When the reaction SiHCl3(g) → SiCl3* + H* (dissociative adsorption) at the two atoms of the upper terrace's last dimer (bare Si and bare Si) on otherwise H-terminated Si(001)-(2×1) with rebonded SB steps (4.73 nm² cell) is calculated with HSE06-D3(BJ)//r²SCAN+rVV10 (remark: r2SCAN+rVV10 missed its lab check on barriers), the E_a from the adsorbed state is 0.38 eV, the relative energy of the transition state (zero = separated reactants) is -0.12 eV, the barrier for the reverse reaction is 2.48 eV and the overall activation energy, largest rise from any state to a later one is 0.38 eV.